- B-Nb2O5 (C2/c), Y on Nb's site, with the pure elements as reservoirs: rev-vdW-DF2 with HSE06 band edges (remark: not checked against measurements) formation energy with Fermi level in mid gap 0.79 eV, most stable charge with Fermi level in mid gap -2 e
- perovskite phase of LaAlO<sub>3</sub>, biaxially strained (110) film, ε = +2%, space group C2/c: r2SCAN+rVV10 (remark: not checked against measurements) share of O in the valence band edge 0.96, share of La in the conduction band edge 0.88, share of O in the conduction band edge 0.12
- acid ionization [WO(OH)3(H2O)2](aq) ⇌ H⁺(aq) + [WO(OH)4(H2O)]⁻(aq): r2SCAN-D4/SMD//B3LYP-D4 with no outer waters and a literature proton hydration energy (remark: the same calculation in ωB97M-V/SMD missed its lab check; the method's mean absolute error on like measurements is 4.0 log units) pKa at 25 °C 3.3
- an isolated pair of neutral N and Nb atoms, lowest electronic state found, classical scattering by the repulsive part of the potential, by centre-of-mass energy: scalar-relativistic ωB97M-V (remark: not checked against measurements) momentum-transfer cross section (at 100 eV) 2.45 Å², momentum-transfer cross section (at 300 eV) 1.52 Å², momentum-transfer cross section (at 1000 eV) 0.736 Å², momentum-transfer cross section (at 3000 eV) 0.326 Å²
- monoclinic HfO2 (P21/c), vacancy of O, on the O site with 4 Hf neighbours at a mean 2.20 Å, net spin 0 μB at charge 0 and 1 μB at charge -1: HISS (remark: such barriers missed their lab check, and real ones can be far lower) classical capture barrier from the configuration-coordinate curves (electron capture at charge 0) 0.03 eV, Marcus capture barrier (electron capture at charge 0) 0.03 eV
- the reaction chain-C6* → CCCCC* + C* on Ni-terminated δ-Ni2Si(100) (axes b < a < c), chain-C6: a chain of bare carbon atoms: RPBE//rev-vdW-DF2 (remark: the barrier may be too low, as DFT didn't follow the whole path) activation barrier from the adsorbed reactant 1.76 eV
- amorphous InGaZnO<sub>4</sub> with a low mass density of 4.75 g cm⁻³, O atom (neighbours Zn at 2.05 Å (which has 4 O), Zn at 2.05 Å (4 O), In at 2.10 Å (5 O), In at 2.21 Å (5 O)), defect-free quenched configuration #4, spectral broadening 1 eV, measured ZnO peak used as the energy calibration standard: LAK with a full core hole on r2SCAN geometries (remark: such values missed their lab check; a learned potential made the glass) onset of the O K-edge absorption (where the cross-section reaches 0.25 Mb) 531.62 eV, centroid of the O K-edge absorption (over 528 to 548 eV) 538.39 eV, peak energy of the O K-edge absorption (1st of 4 peaks) 534.1 eV, peak energy of the O K-edge absorption (2nd of 4 peaks) 536.0 eV, peak energy of the O K-edge absorption (3rd of 4 peaks) 538.2 eV, peak energy of the O K-edge absorption (4th of 4 peaks) 545.6 eV
- the gas-phase dissociation Pd(allyl)(NH2) → Pd(allyl) + NH2: r2SCAN-D4//ωB97X-D3(BJ) (remark: not checked against measurements) bond dissociation energy at 0 K 3.04 eV
- pristine TiN(100), W(CO)6 adsorbed on a full inhibitor layer of butanethiol (bound by BuSH → C4H9S* + ½ H2; 5.6 per nm²), less one molecule per cell,, 1.78 nm² supercell, gas pressure 10 Pa: transition-state theory on optB88-vdW//r2SCAN+rVV10 (remark: not checked against measurements; a structure isn't fully relaxed; the reference layer relaxed to a lower form; with estimated vibrations) log10 of the equilibrium fractional coverage by the intact molecule, ignoring reactions (250 °C) -7.5
- amorphous La<sub>2</sub>O<sub>3</sub> film on amorphous SiO<sub>2</sub>, O atom (bonded to 1 Si at 1.62 Å and 3 La at 2.52 to 2.87 Å; 0.3 Å into the amorphous La2O3 from the interface) in a stack: HSE06 ΔSCF (remark: atoms' shifts narrowly missed their lab check; one small model of the interface) core-level O 1s binding-energy shift (relative to the mean line inside the amorphous La2O3) 2.20 eV
- zinc-blende GaAs (F-43m), N on As's site, neutral: DFT-PBEsol distance from N to Ga (the 4 nearest Ga) 2.08 Å, stretching force constant between N and Ga (the 4 nearest Ga) 3.9 eV/Å²
- YF<sub>3</sub>(010) surface, reaction Y* + pyridine(g) → Y(py)* (py = pyridine) at a top Y atom (originally bonded to 8 F), surface area of 1.66 nm² per cell: HSE06-D3(BJ)//r2SCAN+rVV10 (remark: not checked against measurements) reaction energy of the ligand's uptake -1.12 eV
- vacancy-compensated Ca-doped Pca2₁ Hf<sub>0.5</sub>Zr<sub>0.5</sub>O<sub>2</sub>, Ca on 3.12% of cation sites and vacancies on 1.56% of O sites, single-domain (111) epitaxial film at +3% in-plane biaxial strain, single Zr<sub>16</sub>Hf<sub>15</sub>CaO<sub>63</sub> SQS, 1 ∥ long axis, 3 ∥ polarization defined relative to the fluorite phase: r2SCAN+rVV10 clamped-ion piezoelectric constant e33 0.56 C/m², internal-strain part of the piezoelectric constant e33 -1.83 C/m², clamped-ion elastic constant C33 412 GPa
- HfZrO<sub>4</sub> (Pc), Al–H complex (Al<sub>Hf</sub>–H<sub>i</sub>), polar orthorhombic phase, alternating Hf and Zr (001) layers, charge state 0, C1 symmetry: PBEsol at r2SCAN's lattice bond length H-O (at the defect) 0.998 Å, distance H···O (to the nearest acceptor that the defect's H faces) 1.796 Å, mean distance from Al to 3 O neighbours (for the defect's Al) 1.921 Å
- wurtzite ZnO, (0001) film at +1% biaxial strain: DFT-r2SCAN (remark: not checked against measurements) static permittivity perpendicular to c (at fixed strain) 9.00, static permittivity along c (at fixed strain) 9.89
- elementary step AlClI* + * → AlCl* + I* on Al<sub>3</sub>Ta(110) with Al termination: RPBE//rev-vdW-DF2 (remark: this method puts whole depositions too far uphill) reaction energy (each species adsorbed separately) 0.34 eV
- gaseous RhF(NH2)⁻, triplet, anion of: amidofluororhodium: r2SCAN-D4//ωB97X-D3(BJ) (remark: the singlet is spin-contaminated, so the true gap is probably about twice this) electronic energy of the singlet relative to the triplet 0.38 eV
- dissociation of adsorbed PO into adsorbed O and P on Si-terminated Mo<sub>3</sub>Si(110): r2SCAN+rVV10//rev-vdW-DF2 (remark: not checked against measurements) reaction energy (each species adsorbed separately) -0.82 eV
- YRhB4 (Pbam), r2SCAN structure, axes c < a < b: DFT-HSE06 product ρλ of resistivity and mean free path (constant mean free path, along a) 24.5 ×10⁻¹⁶ Ω m², product ρλ of resistivity and mean free path (constant mean free path, along b) 22.2 ×10⁻¹⁶ Ω m², product ρλ of resistivity and mean free path (constant mean free path, along c) 44.7 ×10⁻¹⁶ Ω m², product ρλ of resistivity and mean free path (constant mean free path, from the conductivity's mean over directions) 27.7 ×10⁻¹⁶ Ω m²
- the aqueous conversion of [Mn(C5H7O2)(H2O)4]⁺ (octahedral, sextet, ligand bound by 2 carbonyl O) to [Mn(C5H7O2)(H2O)3]⁺ (trigonal bipyramidal, sextet, ligand bound by 2 carbonyl O), balanced by liquid water; ligand, in any protonation state: acetylacetonate: ωB97M-V/SMD//B3LYP-D4 with no outer waters (remark: not checked against measurements) standard Gibbs energy change at 25 °C 11.9 kJ/mol
- diffusion of the Ni self-interstitial along the (110) twin boundary in MnP-type NiSi: DFT-r2SCAN (remark: not checked against measurements) segregation energy from the same defect in bulk NiSi (negative if bound) -0.12 eV
- 4-atom Ti nucleus on a Cu(100) substrate, no reaction with the surface: DFT-PBEsol (remark: the same calculation in r2SCAN+rVV10 missed its lab check; its magnetic state differs between methods) energy of the heaped or upright form less the flat-lying form 1.22 eV
- a free-standing (001) film of 6 cation layers cut from anatase (I41/amd) TiO2, 2×2 cell, with 8 H2O taken up on each face per 57 Å² cell: r2SCAN on r2SCAN+rVV10 geometries (remark: not checked against measurements; some molecules are loosely bound and turn easily; sensitive to the arrangement of H) magnitude of the difference between its faces' vacuum levels 0.00 eV
- bare Mo(110) slab, bis(cyclopentadienyl)dihydridomolybdenum adsorbed on a full inhibitor layer of bis(dimethylamino)dimethylsilane (bound by SiMe2(NMe2)2 → SiC6H17N2* + ½ H2; 2.0 per nm²), less one molecule per cell,, A = 1.54 nm² per cell: transition-state theory on r2SCAN+rVV10 (remark: not checked against measurements; with estimated vibrations) Arrhenius activation energy of molecular desorption (250 °C) 2.40 eV, log10 of the prefactor of molecular desorption in s⁻¹ (250 °C) 18.5, log10 of the rate constant of molecular desorption in s⁻¹ (150 °C) -10.2, log10 of the rate constant of molecular desorption in s⁻¹ (250 °C) -4.7, log10 of the rate constant of molecular desorption in s⁻¹ (350 °C) -1.0